Calculated properties

Compound	System	Method	Remark	Result
am-In$_{2}$O$_{3}$	nearest metal to an H on metal at an O vacancy holding two H (charge +2)	HSE06 ΔSCF on r2SCAN geometries	not checked against measurements; a learned potential made the glass	scatter (1σ) of the core-level In 3d binding-energy shift (over 4 sites where that is In) 0.19 eV
amorphous phase of InGaZnO$_{4}$ (3 K/ps quench)	metal atom (of those within 4 Å) whose 1s level changes most at an O vacancy (charge +2)	HSE06 ΔSCF on r2SCAN geometries	not checked against measurements; a learned potential made the glass; some sites include a lasting rearrangement of the glass	scatter (1σ) of the core-level In 3d binding-energy shift (over 11 sites where that is In) 0.29 eV; scatter (1σ) of the core-level Zn 2p binding-energy shift (over 11 sites where that is Zn) 0.30 eV